Computed values

Si: the Si(001) surface with 6 F added, structure ca0619 by PBEsol => energy referenced to the starting point -0.25 eV